- rhombohedral Cl2FrI (11-20) (space group #166), slab thickness = 9.5 Å: HSE06 γ_surf 0.1 J m-2
- tetragonal AlPt8 (100) (space group #139), slab thickness = 16.5 Å: PBEsol γ_surf 2.4 J m-2
- Ag2Ga2SSe3 (space group C2), (100) surface, 16.3 Å film: rev-vdW-DF2 (remark: doubtful: it includes the strain energy of another functional's geometry) γ_surf 0.7 J m-2
- tetragonal Ca8Y (001) (space group #139), slab thickness = 10.9 Å: LDA (remark: doubtful: it includes the strain energy of another functional's geometry) γ_surf 0.6 J m-2
- InAl2P2As (space group P63mc), (10-10) surface, 3.5 Å film: HSE06 γ_surf 0.5 J m-2
- monoclinic HgS2Zr (100) (space group #15), slab thickness = 6.2 Å: MACE-MPA-0 (machine-learned potential) (remark: doubtful) γ_surf 0.3 J m-2
- orthorhombic CuIr2Mg3 (100) (space group #65), slab thickness = 6.4 Å: r²SCAN γ_surf 1.7 J m-2
- perovskite CrInO3 (001), slab thickness = 10.3 Å: r²SCAN+rVV10 (remark: not the ground state) γ_surf 2.0 J m-2
- La2Cr2CSi2 (space group I4/mmm), (100) surface, 9.9 Å film: SevenNet-0 (machine-learned potential) γ_surf 0.9 J m-2
- tetragonal Nb2Ti (101) (space group #139), slab thickness = 12.4 Å: LDA (remark: doubtful: it includes the strain energy of another functional's geometry) γ_surf 2.3 J m-2
- KCrOsO6 (space group P312), (11-20) surface, 10.2 Å film: LDA (remark: not the ground state; doubtful: it includes the strain energy of another functional's geometry) γ_surf 0.3 J m-2
- CaBiO2Cl (space group P21/m), (001) surface, 14.9 Å film: LDA (remark: doubtful: it includes the strain energy of another functional's geometry) γ_surf 0.8 J m-2
- hexagonal MgNiSc (10-10) (space group #189), slab thickness = 6.1 Å: r²SCAN+rVV10 γ_surf 1.5 J m-2
- monoclinic Ba2PSbSn (010) (space group #11), slab thickness = 6.9 Å: PET-OMat-S (machine-learned potential) γ_surf 0.4 J m-2
- β-BMo (100), slab thickness = 6.3 Å: HSE06 (remark: doubtful: it includes the strain energy of another functional's geometry) γ_surf 4.1 J m-2
- orthorhombic AgF8GaNi2 (010) (space group #65), slab thickness = 10.1 Å: SevenNet-0 (machine-learned potential) γ_surf 0.3 J m-2
- WCr (space group Pm-3m), (110) surface, 8.5 Å film: PBEsol γ_surf 3.5 J m-2
- trigonal Pd2Pt3Zn4 (11-20) (space group #164), slab thickness = 6.4 Å: r²SCAN+D3(BJ)-ATM γ_surf 1.7 J m-2
- tetragonal Ag2ScY3 (110) (space group #123), slab thickness = 10.0 Å: PBEsol γ_surf 1.1 J m-2
- CrIr5 (space group Cmmm), (010) surface, 17.0 Å film: r²SCAN (remark: doubtful: it includes the strain energy of another functional's geometry) γ_surf 2.9 J m-2
- tetragonal Au2NiZn3 (110) (space group #123), slab thickness = 8.5 Å: r²SCAN+rVV10 γ_surf 1.4 J m-2
- tetragonal As2Cu4Y (100) (space group #136), slab thickness = 7.3 Å: PBEsol γ_surf 1.2 J m-2
- rhombohedral CoCuNi2 (11-20) (space group #166), slab thickness = 4.9 Å: HSE06 (remark: doubtful: it includes the strain energy of another functional's geometry) γ_surf 1.5 J m-2
- trigonal Ir2Pt (0001) (space group #164), slab thickness = 20.0 Å: r²SCAN+SOC γ_surf 2.7 J m-2
- Zr3NbCu2 (space group P4/mmm), (101) surface, 9.3 Å film: HSE12s (remark: doubtful: it includes the strain energy of another functional's geometry) γ_surf 1.9 J m-2
- PuCu2Si2 (space group I4/mmm), (100) surface, 7.9 Å film: WC (remark: not the ground state; doubtful: it includes the strain energy of another functional's geometry) γ_surf 1.8 J m-2
- tetragonal AgAuSc (110) (space group #123), slab thickness = 5.0 Å: HSE12s (remark: doubtful: it includes the strain energy of another functional's geometry) γ_surf 1.1 J m-2
- trigonal Au3CuIn2Sn6 (10-10) (space group #164), slab thickness = 7.6 Å: r²SCAN γ_surf 0.5 J m-2
- trigonal ordered NaNbSe1.5S0.5 (11-20) (space group #156), slab thickness = 3.5 Å: PBEsol γ_surf 0.8 J m-2
- Pb2CdSeTe2 (space group P3m1), (11-20) surface, 8.7 Å film: WC (remark: doubtful: it includes the strain energy of another functional's geometry) γ_surf 0.3 J m-2
- tetragonal Mo2N3Ti2 (100) (space group #139), slab thickness = 4.2 Å: SevenNet-l3i5 (machine-learned potential) γ_surf 1.2 J m-2
- tetragonal ordered Mg0.5Zn0.5O (100) (space group #115), slab thickness = 14.6 Å: PBEsol+D3(BJ) (remark: doubtful: it includes the strain energy of another functional's geometry) γ_surf 1.5 J m-2